Relaxed structures from a DFT study of these cases:
- C on O's site with added H near the interface of amorphous Al2O3 on amorphous InGaZnO4
- C on O's site near the interface of amorphous Al2O3 on amorphous InGaZnO4

They can include metastable forms and reference structures, such as a clean host or a free molecule. Learned potentials proposed many of the starting structures, and made any amorphous part.

A periodic cell (Al52CGa20HIn20O157Zn20, charge +1), relaxed in r2SCAN:
271
Lattice="11 0 0 0 11 0 0 0 25.6374" pbc="T T T"
Ga 8.167 3.559 0.055
O 7.641 9.564 0.054
O 0.388 9.953 0.189
In 2.612 3.906 0.513
Zn 3.52 0.492 0.704
O 5.799 7.258 0.713
In 9.49 9.163 0.909
Zn 6.938 0.078 0.955
O 5.818 3.139 1.08
Ga 5.703 5.343 1.058
In 3.68 7.585 1.076
O 1.501 7.782 1.125
O 3.86 5.421 1.238
In 0.253 6.17 1.251
O 0.066 1.042 1.641
Zn 10.877 2.955 1.581
O 3.329 9.791 1.631
O 3.032 2.161 1.675
O 8.991 3.61 1.684
Zn 1.444 9.621 1.886
O 9.319 6.452 1.996
O 0.993 4.402 2.194
O 5.653 0.279 2.4
O 8.585 10.802 2.427
Ga 5.715 2.122 2.557
C 9.277 7.78 2.567
O 6.366 5.441 2.855
H 8.254 7.997 2.893
Zn 8.293 5.168 2.98
Ga 10.257 0.249 3.085
O 4.316 7.661 3.129
Ga 2.798 2.031 3.491
O 0.36 9.777 3.499
O 0.926 6.709 3.602
In 4.226 9.864 3.557
O 7.135 2.066 3.725
Zn 8.868 2.712 3.667
O 4.558 2.699 3.9
Zn 4.939 4.71 4.029
Ga 1.294 4.87 4.005
Ga 10.575 8.001 4.023
O 2.85 0.355 4.173
Zn 2.782 7.131 4.215
In 7.324 10.924 4.211
O 1.585 3.009 4.418
O 9.372 4.384 4.433
In 6.032 7.308 4.384
O 10.103 1.415 4.5
O 5.992 9.379 4.515
O 3.148 5.213 4.555
O 2.891 8.817 5.117
Zn 1.535 10.187 5.058
O 7.86 6.869 5.199
O 6.155 4.221 5.546
O 8.757 10.065 5.514
Ga 5.631 2.442 5.553
Zn 0.058 3.011 5.716
O 10.683 8.16 5.832
O 0.827 4.96 5.907
O 6.555 0.935 5.955
In 8.273 4.982 6.081
O 4.976 6.799 6.154
In 2.741 4.082 6.42
In 9.753 0.543 6.559
O 4.06 2.336 6.593
In 8.678 8.247 6.694
Zn 0.279 6.558 6.806
O 0.816 10.77 6.764
In 3.823 8.294 6.95
O 9.646 2.63 7.037
Zn 2.658 0.944 7.128
O 1.428 2.574 7.214
O 4.105 10.397 7.31
Zn 5.616 5.421 7.425
O 9.422 6.286 7.469
O 1.736 7.689 7.644
In 6.31 10.832 7.69
O 7.002 8.826 7.826
O 7.374 4.441 7.873
Ga 0.782 9.292 7.915
O 3.966 4.513 8.046
O 8.39 0.408 8.192
O 6.023 1.883 8.637
In 8.043 2.554 8.554
Ga 4.357 2.721 8.573
O 10.079 9.034 8.621
In 0.216 3.068 8.861
O 3.277 1.178 9.109
Zn 8.507 5.519 9.101
O 4.164 8.333 9.06
Ga 3.834 10.223 9.229
O 5.899 6.13 9.3
O 1.915 9.771 9.364
O 10.902 1.106 9.51
Zn 2.241 7.613 9.617
O 9.409 3.81 9.678
In 6.273 8.165 9.684
O 5.647 10.411 9.829
O 1.685 3.917 10.032
Zn 1.601 0.527 10.115
In 9.31 10.96 10.07
Ga 9.969 7.912 10.16
O 8.295 7.09 10.256
O 4.523 3.419 10.396
Ga 4.682 5.286 10.372
O 0.472 6.934 10.396
Zn 6.052 1.293 10.559
O 8.009 1.543 10.61
O 3.191 6.407 10.786
Ga 2.866 3.017 11.216
O 9.751 9.379 11.326
In 1.2 5.343 11.624
O 2.159 1.406 11.686
In 9.166 2.864 11.757
O 3.394 9.358 11.805
O 5.433 5.929 12.04
Zn 7.524 6.303 11.997
Ga 4.229 7.51 11.983
O 5.906 8.485 11.965
O 5.189 1.231 12.249
O 10.95 3.681 12.271
O 8.114 4.559 12.411
Zn 5.006 10.331 12.381
O 2.832 4.238 12.561
O 10.1 1.05 12.727
Ga 0.918 1.274 13.019
Ga 9.809 8.958 13.138
O 8.32 7.761 13.242
Ga 2.296 9.122 13.298
Zn 4.355 4.893 13.446
O 0.557 8.284 13.416
O 3.257 7.366 13.509
Ga 5.936 2.042 13.68
O 0.596 5.623 13.664
O 7.794 2.192 13.75
Ga 6.707 8.453 13.774
O 1.54 10.76 13.869
O 5.878 3.843 14.034
Al 0.067 4.002 14.062
Al 7.752 4.072 14.067
O 6.27 10.208 14.053
O 0.97 2.5 14.34
O 9.517 9.946 14.641
Al 0.67 7.005 14.661
In 9.322 1.074 14.779
O 9.443 3.806 14.848
O 7.484 5.594 15.046
O 3.152 9.266 15.084
O 5.753 7.624 15.223
O 4.143 5.718 15.342
Al 3.668 7.536 15.318
O 5.332 1.46 15.369
O 10.244 7.258 15.645
Al 1.972 10.469 15.593
Al 6.202 10.944 15.657
O 3.09 3.416 15.812
Al 5.842 5.71 15.826
O 2.001 6.803 15.758
Al 8.676 6.508 16.038
Al 1.431 2.53 16.074
O 0.686 4.274 16.088
Al 2.473 5.066 16.072
Al 9.866 8.994 16.133
O 7.837 0.335 16.218
O 2.278 1.007 16.296
O 0.533 9.681 16.346
Al 4.62 2.782 16.39
O 8.205 8.251 16.363
O 10.55 1.878 16.486
Al 9.838 3.586 16.665
O 5.76 4.121 16.775
O 5.569 9.771 16.798
Al 6.535 8.229 16.929
O 8.089 2.83 17.248
O 8.95 5.164 17.198
O 3.995 7.691 17.289
O 6.657 6.403 17.378
Al 7.295 4.35 17.617
O 2.785 10.195 17.728
Al 7.917 1.172 17.767
O 2.55 5.219 17.847
O 4.324 1.957 17.912
Al 4.234 9.332 17.85
Al 1.049 9.603 18.047
Al 2.673 1.07 18.125
O 1.57 2.586 18.052
Al 2.761 6.889 18.306
O 10.346 3.523 18.49
O 1.403 7.966 18.543
O 10.194 9.101 18.46
Al 10.907 1.796 18.611
Al 1.178 4.311 18.619
O 6.51 0.555 18.662
O 9.339 0.823 18.748
O 6.768 8.517 18.718
O 0.89 0.209 18.816
O 0.146 5.755 18.891
Al 7.238 6.804 19.139
Al 9.481 5.053 19.204
Al 10.727 7.451 19.235
O 7.485 4.766 19.332
O 8.975 6.851 19.335
Al 5.137 1.539 19.45
O 4.6 9.38 19.645
Al 9.52 10.298 19.609
Al 6.425 9.995 19.784
O 3.389 0.915 19.886
O 3.5 6.751 19.918
O 1.898 4.249 20.333
O 0.471 1.918 20.432
O 5.994 2.851 20.432
O 5.999 6.424 20.372
O 8.044 10.161 20.497
Al 1.012 0.209 20.69
Al 4.876 7.786 20.717
Al 6.194 4.667 20.784
O 2.123 9.772 20.839
O 5.633 0.393 20.913
O 9.786 4.678 20.929
Al 3.791 10.5 20.938
Al 2.983 5.479 21.026
O 0.163 7.501 20.956
O 10.497 10.348 21.035
Al 1.309 3.007 21.465
O 6.223 8.806 21.478
O 4.414 4.595 21.639
Al 0.09 5.793 21.745
Al 1.719 8.166 21.735
Al 6.59 1.744 21.751
O 3.658 8.201 22.002
O 1.857 6.273 22.128
Al 7.666 9.554 22.103
O 8.26 2.287 22.294
O 7.223 4.824 22.319
Al 8.924 4.162 22.409
O 1.031 0.47 22.52
O 2.724 2.461 22.467
O 0.443 3.967 22.636
Al 10.681 10.207 22.816
O 3.9 10.922 22.759
Al 4.163 3.378 22.901
O 9.142 9.056 22.943
O 9.857 5.989 23.013
O 7.112 0.055 23.078
O 5.615 2.349 23.137
O 0.851 8.862 23.237
Al 2.5 0.869 23.293
Al 4.196 7.852 23.619
Al 8.438 1.228 23.737
Al 6.678 5.778 23.716
O 5.098 6.395 23.676
Al 9.388 7.467 23.74
Al 5.384 10.76 23.729
O 9.972 0.428 24.135
O 9.295 3.799 24.226
O 7.675 7.191 24.181
O 5.405 9.07 24.215
Al 0.081 3.995 24.322
O 4.059 3.413 24.675
O 2.898 8.042 24.756
O 2.152 0.652 24.966
Al 5.597 2.446 25.029
Al 1.127 8.413 24.972
O 5.189 0.69 25.239
O 7.524 1.869 25.159
O 6.827 4.782 25.217
O 1.057 5.135 25.241
O 10.414 7.633 25.177
Al 6.632 8.232 25.179
O 0.464 2.601 25.325
Al 0.404 0.778 25.442

A periodic cell (Al52CGa20HIn20O157Zn20, charge +1), relaxed in r2SCAN:
271
Lattice="11 0 0 0 11 0 0 0 25.6374" pbc="T T T"
Ga 8.392 3.719 0.161
O 7.556 9.584 0.172
In 9.553 9.99 0.373
O 0.668 10.207 0.369
Al 1.298 1.023 0.506
In 2.638 3.939 0.469
Zn 3.896 0.268 0.722
Zn 6.834 0.275 0.674
O 5.775 7.182 0.714
In 0.034 6.141 0.92
O 9.122 5.343 0.97
O 5.711 3.169 1.136
Ga 5.727 5.262 1.101
In 3.649 7.491 1.093
O 1.398 7.681 1.082
O 3.868 5.372 1.312
O 2.826 1.996 1.499
O 8.999 2.732 1.615
Zn 10.867 3.002 1.734
O 3.299 9.648 1.662
O 5.465 0.288 2.106
O 0.936 4.544 2.144
Zn 1.444 9.378 2.072
O 0.534 1.16 2.153
O 8.921 10.623 2.384
Ga 5.692 2.059 2.538
Zn 8.587 5.675 2.805
O 6.404 5.447 2.897
O 4.312 7.628 3.133
Ga 10.412 0.24 3.256
Ga 2.69 1.933 3.358
H 8.344 8.237 3.381
Zn 8.711 2.73 3.536
In 4.329 9.828 3.521
O 0.372 9.634 3.644
O 7.059 1.835 3.738
O 4.477 2.629 3.821
O 1.026 6.8 3.751
C 8.823 7.359 3.832
Ga 1.307 4.92 3.942
Zn 4.956 4.622 3.998
O 2.903 0.29 4.104
In 6.089 7.248 4.22
O 6.211 9.335 4.216
O 1.58 3.007 4.319
O 9.305 4.365 4.284
Zn 2.872 7.119 4.336
Ga 10.647 7.928 4.283
In 7.591 10.85 4.356
O 9.941 1.375 4.623
O 3.176 5.183 4.559
O 8.045 7.048 5.111
Zn 1.683 10.13 5.08
O 3.086 8.816 5.201
Ga 5.632 2.293 5.483
O 6.191 4.075 5.484
Zn 10.986 2.933 5.579
O 0.771 4.874 5.834
O 8.908 10.05 5.758
O 6.561 0.809 5.992
In 8.312 4.887 5.992
O 5.203 6.789 6.107
O 10.889 8.178 6.102
In 2.71 3.941 6.288
O 4.05 2.22 6.524
O 0.948 10.71 6.774
In 9.898 0.53 6.871
Zn 0.361 6.414 6.869
In 8.796 8.264 6.911
In 3.998 8.208 7.014
Zn 2.67 0.852 7.116
O 1.384 2.497 7.124
O 9.632 2.665 7.072
Zn 5.618 5.331 7.387
O 9.425 6.205 7.396
O 4.208 10.321 7.38
O 1.902 7.504 7.661
Ga 0.838 9.085 7.749
O 7.385 4.448 7.8
In 6.352 10.819 7.801
O 3.936 4.45 7.914
O 7.006 8.786 7.887
O 8.385 0.398 8.384
Ga 4.317 2.69 8.486
O 5.995 1.895 8.606
In 8.009 2.567 8.556
O 10.159 8.911 8.576
In 0.199 3.086 8.765
O 3.253 1.159 9.069
Zn 8.487 5.524 9.055
O 4.23 8.274 9.136
O 10.855 1.048 9.26
O 5.899 6.052 9.295
O 1.929 9.684 9.284
Ga 3.835 10.162 9.268
Zn 2.244 7.575 9.634
O 9.414 3.845 9.663
In 6.303 8.1 9.728
Zn 1.54 0.473 9.945
O 1.636 3.901 9.999
O 5.603 10.444 9.954
O 8.304 7.074 10.247
Ga 9.984 7.929 10.159
O 4.483 3.385 10.34
In 9.328 0.193 10.396
Ga 4.684 5.248 10.39
O 0.463 6.916 10.421
Zn 5.941 1.423 10.555
O 7.887 1.731 10.648
O 3.174 6.348 10.802
Ga 2.822 2.968 11.148
O 9.705 9.374 11.312
O 2.061 1.36 11.556
In 1.193 5.312 11.62
In 9.126 3.021 11.717
O 3.392 9.329 11.773
Zn 7.498 6.359 12.018
Ga 4.206 7.48 11.982
O 5.906 8.433 11.982
O 5.405 5.894 12.055
Zn 5.05 10.321 12.239
O 5.134 1.24 12.268
O 10.952 3.649 12.302
O 10.054 1.002 12.395
O 2.802 4.142 12.548
O 8.102 4.64 12.468
Ga 0.843 1.248 12.902
Ga 9.792 8.96 13.114
O 8.299 7.788 13.267
Ga 2.283 9.133 13.264
Zn 4.319 4.828 13.443
O 0.535 8.29 13.39
O 3.22 7.368 13.5
O 0.562 5.612 13.643
Ga 5.946 2.006 13.68
O 7.815 2.196 13.736
Ga 6.679 8.473 13.801
O 1.489 10.766 13.812
O 5.865 3.809 14.033
O 6.266 10.231 14.047
Al 0.022 3.997 14.099
Al 7.712 4.089 14.095
O 0.695 2.336 14.354
Al 0.64 7.006 14.624
O 9.519 10.023 14.581
In 9.332 1.14 14.795
O 9.386 3.82 14.881
O 7.433 5.617 15.056
O 3.085 9.27 15.069
O 5.714 7.636 15.234
O 4.107 5.713 15.32
Al 3.617 7.54 15.308
O 5.332 1.468 15.377
O 10.2 7.29 15.587
Al 1.9 10.477 15.555
O 3.036 3.399 15.747
O 1.956 6.796 15.734
Al 6.197 10.952 15.663
Al 5.798 5.742 15.843
O 0.658 4.261 15.988
Al 2.433 5.06 16.042
Al 8.647 6.529 16.025
Al 1.357 2.516 16.062
Al 9.822 9.027 16.06
O 7.84 0.356 16.215
O 2.208 1.005 16.276
O 8.174 8.286 16.336
O 0.467 9.707 16.347
Al 4.586 2.803 16.36
O 10.49 1.908 16.558
Al 9.769 3.613 16.707
O 5.72 4.149 16.783
O 5.534 9.778 16.788
Al 6.509 8.247 16.937
O 8.927 5.206 17.198
O 8.046 2.871 17.264
O 3.946 7.696 17.265
O 6.636 6.421 17.393
Al 7.261 4.401 17.636
O 2.733 10.207 17.718
Al 7.894 1.202 17.767
O 2.494 5.227 17.815
Al 4.181 9.341 17.825
O 4.267 1.978 17.873
O 1.526 2.612 18.031
Al 2.622 1.08 18.11
Al 0.995 9.62 18.056
Al 2.722 6.894 18.301
O 10.313 3.564 18.53
O 1.377 7.981 18.548
O 10.188 9.122 18.529
O 6.467 0.578 18.614
Al 10.871 1.82 18.62
Al 1.164 4.326 18.663
O 6.75 8.539 18.712
O 0.852 0.232 18.828
O 9.299 0.86 18.774
O 0.137 5.772 18.956
Al 7.229 6.838 19.163
Al 9.469 5.09 19.288
Al 10.719 7.478 19.299
Al 5.098 1.573 19.404
O 7.491 4.799 19.354
O 8.964 6.881 19.374
O 4.557 9.389 19.617
Al 9.493 10.332 19.629
Al 6.383 10.024 19.757
O 3.35 0.943 19.85
O 3.483 6.762 19.901
O 1.944 4.243 20.321
O 0.461 1.948 20.439
O 5.972 2.881 20.375
O 5.984 6.452 20.381
O 7.999 10.183 20.471
Al 0.967 0.237 20.727
Al 4.841 7.805 20.719
O 5.591 0.423 20.85
Al 6.173 4.692 20.798
O 2.083 9.808 20.867
Al 3.759 10.53 20.89
O 9.759 4.759 21.042
Al 2.974 5.508 21.032
O 0.148 7.529 21.023
O 10.447 10.399 21.071
Al 1.354 3.011 21.453
O 6.168 8.85 21.465
O 4.408 4.626 21.625
Al 6.55 1.752 21.695
Al 1.701 8.194 21.785
Al 0.084 5.828 21.893
O 3.627 8.2 22.017
O 1.863 6.292 22.147
Al 7.633 9.571 22.074
O 8.242 2.269 22.207
O 7.229 4.833 22.329
Al 8.868 4.037 22.402
O 2.75 2.437 22.45
O 0.972 0.514 22.589
O 0.507 3.954 22.631
O 3.893 10.907 22.687
Al 10.62 10.229 22.845
Al 4.161 3.402 22.881
O 9.079 9 22.887
O 7.063 0.091 23.004
O 5.642 2.443 23.066
Al 2.51 0.848 23.282
O 10.004 6.067 23.26
O 0.839 8.925 23.299
Al 4.194 7.875 23.636
Al 8.372 1.293 23.719
Al 6.656 5.755 23.748
O 5.091 6.416 23.668
Al 5.373 10.766 23.651
Al 9.341 7.524 23.838
O 9.694 0.209 24.142
O 9.375 3.603 24.159
O 5.407 9.095 24.243
Al 0.157 3.833 24.312
O 7.648 7.16 24.257
O 4.094 3.508 24.641
O 2.907 8.094 24.794
O 2.533 0.617 24.973
Al 5.716 2.644 24.976
Al 1.171 8.581 25.041
O 5.282 0.8 25.083
O 7.511 1.954 25.137
O 6.753 4.594 25.142
O 1.106 5.076 25.125
Al 6.614 8.223 25.24
O 10.287 8.035 25.29
O 0.642 2.54 25.459

A periodic cell (Al52CGa20HIn20O157Zn20, charge +1), relaxed in r2SCAN:
271
Lattice="11 0 0 0 11 0 0 0 25.6374" pbc="T T T"
O 0.388 9.936 0.123
O 7.651 9.38 0.36
In 2.575 3.84 0.515
Zn 3.574 0.453 0.724
O 5.714 7.205 0.702
Ga 5.626 5.289 1.05
O 5.794 3.176 1.088
In 3.622 7.568 1.117
In 9.537 8.821 1.069
O 1.449 7.786 1.167
O 3.787 5.386 1.289
In 0.273 6.111 1.348
Zn 6.903 10.861 1.281
Zn 10.806 2.993 1.443
O 10.965 1.085 1.474
O 8.937 3.659 1.618
O 2.992 2.102 1.691
O 3.296 9.75 1.667
Zn 1.41 9.707 1.796
O 9.428 6.657 2.149
O 0.999 4.285 2.199
O 5.378 0.36 2.319
O 8.322 0.276 2.587
Ga 5.591 2.159 2.564
Zn 8.276 5.295 2.772
Ga 10.113 0.53 2.946
O 6.329 5.495 2.852
C 10.086 9.089 3.137
O 4.299 7.662 3.178
O 0.225 10.018 3.379
Ga 2.765 1.941 3.503
Zn 8.658 2.822 3.593
O 0.831 6.514 3.627
In 4.213 9.874 3.592
H 9.226 9.501 3.66
O 6.906 2.182 3.888
O 4.444 2.766 3.91
Ga 1.254 4.728 4.039
Zn 4.861 4.785 4.031
Ga 10.162 7.376 4.033
Zn 2.691 7.103 4.203
In 6.168 7.386 4.24
O 2.755 0.278 4.255
O 9.257 4.492 4.322
O 9.967 1.611 4.39
O 6.133 9.474 4.358
In 7.48 0.077 4.537
O 1.59 2.919 4.474
O 3.075 5.22 4.636
O 8.189 7.056 4.892
Zn 1.352 9.947 5.021
O 2.873 8.759 5.141
Ga 5.669 2.497 5.498
O 6.103 4.321 5.54
Zn 10.996 2.748 5.695
O 10.727 8.009 5.744
O 8.868 10.235 5.885
O 0.714 4.79 5.954
In 8.223 5.074 5.981
O 5.241 6.869 6.085
O 6.614 1.052 6.162
In 2.672 3.966 6.409
O 4.088 2.299 6.561
Zn 0.289 6.458 6.779
In 8.795 8.295 6.751
O 0.942 10.627 6.797
In 3.942 8.233 6.904
Zn 2.746 0.817 6.991
O 1.427 2.418 7.213
O 9.681 2.479 7.178
In 9.944 0.371 7.263
O 4.205 10.324 7.309
Zn 5.598 5.36 7.366
O 9.356 6.283 7.409
O 1.836 7.524 7.614
O 7.402 4.409 7.784
O 7.027 8.799 7.817
In 6.366 10.825 7.822
Ga 0.921 9.121 7.893
O 3.937 4.484 8.007
Ga 4.312 2.676 8.521
O 10.179 8.935 8.498
O 8.323 0.349 8.609
In 7.996 2.555 8.575
O 5.986 1.891 8.694
In 0.195 3.061 8.804
O 3.277 1.107 9.045
Zn 8.451 5.539 9.041
O 4.214 8.256 9.032
Ga 3.854 10.152 9.226
O 5.932 6.051 9.272
O 10.837 0.991 9.352
O 1.965 9.68 9.367
Zn 2.28 7.516 9.588
O 9.41 3.864 9.659
In 6.303 8.112 9.655
O 5.611 10.388 9.93
Zn 1.589 0.505 9.953
O 1.621 3.93 10.01
Ga 9.974 7.965 10.119
O 8.302 7.111 10.229
Ga 4.687 5.242 10.342
O 4.462 3.378 10.376
O 0.464 6.954 10.392
In 9.282 0.236 10.583
Zn 5.933 1.422 10.597
O 7.871 1.801 10.743
O 3.191 6.348 10.787
Ga 2.797 3.022 11.186
O 9.742 9.371 11.341
O 2.065 1.398 11.564
In 1.18 5.365 11.63
In 9.133 3.112 11.719
O 3.431 9.304 11.781
O 5.413 5.877 12.018
Zn 7.482 6.396 11.992
Ga 4.24 7.465 11.982
O 5.946 8.409 11.986
O 5.14 1.209 12.298
O 10.968 3.672 12.297
Zn 5.072 10.29 12.27
O 10.058 1.022 12.508
O 8.103 4.693 12.491
O 2.779 4.196 12.575
Ga 0.876 1.25 12.93
Ga 9.82 8.928 13.154
O 8.328 7.768 13.286
Ga 2.311 9.105 13.26
Zn 4.333 4.846 13.432
O 0.565 8.279 13.418
O 3.249 7.341 13.498
Ga 5.949 2.014 13.693
O 0.549 5.635 13.657
O 7.81 2.209 13.773
Ga 6.711 8.458 13.815
O 1.529 10.756 13.794
O 5.868 3.819 14.025
O 6.295 10.217 14.049
Al 0.058 4.005 14.101
Al 7.723 4.094 14.103
O 0.809 2.387 14.333
O 9.54 9.986 14.627
Al 0.655 7.008 14.668
In 9.319 1.099 14.783
O 9.417 3.829 14.866
O 7.448 5.603 15.078
O 3.125 9.262 15.055
O 5.725 7.626 15.232
O 4.126 5.705 15.327
Al 3.649 7.533 15.307
O 5.341 1.456 15.385
Al 1.941 10.474 15.529
O 1.99 6.791 15.75
O 10.231 7.282 15.654
Al 6.207 10.939 15.662
O 3.067 3.39 15.765
Al 5.811 5.728 15.849
O 0.688 4.257 16.003
Al 2.467 5.051 16.047
Al 8.664 6.521 16.036
Al 1.397 2.506 16.053
O 7.843 0.334 16.225
Al 9.849 9.023 16.152
O 2.25 0.991 16.272
O 8.178 8.268 16.335
O 0.528 9.697 16.323
Al 4.602 2.78 16.378
O 10.513 1.882 16.502
Al 9.789 3.582 16.677
O 5.729 4.129 16.781
O 5.554 9.769 16.793
Al 6.52 8.235 16.938
O 8.933 5.176 17.2
O 8.06 2.845 17.251
O 3.974 7.693 17.275
O 6.633 6.412 17.393
Al 7.266 4.37 17.623
O 2.781 10.203 17.735
Al 7.902 1.182 17.771
O 2.532 5.211 17.822
O 4.293 1.96 17.898
Al 4.221 9.331 17.851
O 1.55 2.588 18.025
Al 1.049 9.618 18.023
Al 2.654 1.065 18.113
Al 2.74 6.886 18.29
O 10.171 9.118 18.413
O 10.336 3.533 18.482
O 1.382 7.972 18.504
O 6.487 0.563 18.644
Al 10.893 1.802 18.617
Al 1.177 4.309 18.627
O 6.766 8.53 18.715
O 0.874 0.217 18.805
O 9.322 0.839 18.756
O 0.142 5.757 18.876
Al 7.228 6.817 19.148
Al 9.471 5.067 19.196
Al 10.721 7.459 19.209
O 7.473 4.785 19.334
O 8.969 6.865 19.316
Al 5.113 1.547 19.435
O 4.593 9.384 19.641
Al 9.511 10.303 19.598
Al 6.413 10.007 19.782
O 3.371 0.918 19.88
O 3.48 6.764 19.904
O 1.914 4.246 20.313
O 0.475 1.926 20.432
O 5.966 2.871 20.398
O 5.979 6.439 20.369
O 8.036 10.165 20.487
Al 1.012 0.21 20.688
Al 4.858 7.798 20.728
Al 6.163 4.681 20.779
O 2.115 9.768 20.818
O 5.627 0.408 20.895
O 9.773 4.687 20.917
O 0.157 7.511 20.925
Al 3.78 10.502 20.934
Al 2.975 5.492 21.02
O 10.494 10.35 21.02
Al 1.322 3.018 21.46
O 6.209 8.82 21.474
O 4.398 4.605 21.635
Al 6.559 1.774 21.725
Al 0.079 5.81 21.735
Al 1.707 8.171 21.726
O 3.646 8.216 22.012
O 1.847 6.292 22.107
Al 7.651 9.569 22.098
O 8.236 2.301 22.247
O 7.202 4.843 22.305
Al 8.889 4.162 22.376
O 1.048 0.449 22.518
O 2.72 2.461 22.467
O 0.478 4.027 22.603
O 3.907 10.911 22.747
Al 10.667 10.204 22.806
Al 4.148 3.394 22.909
O 9.121 9.069 22.936
O 9.85 6.027 22.992
O 7.107 0.049 23.084
O 5.592 2.365 23.106
O 0.821 8.835 23.223
Al 2.516 0.865 23.298
O 5.074 6.414 23.638
Al 4.181 7.874 23.638
Al 8.415 1.251 23.705
Al 6.652 5.801 23.699
Al 9.361 7.487 23.731
Al 5.385 10.762 23.736
O 9.958 0.458 24.069
O 9.308 3.829 24.172
O 7.653 7.206 24.189
Al 0.092 4.047 24.284
O 5.42 9.076 24.252
O 4.062 3.429 24.683
O 2.877 8.037 24.775
O 2.175 0.649 24.969
Al 5.609 2.436 25.02
Al 1.105 8.408 24.971
O 7.489 1.96 25.063
O 5.173 0.704 25.208
O 0.511 2.619 25.223
O 6.796 4.816 25.198
O 10.371 7.616 25.185
Al 6.607 8.197 25.234
Al 0.393 0.762 25.349
O 1.032 5.157 25.272
Ga 8.146 3.601 25.611
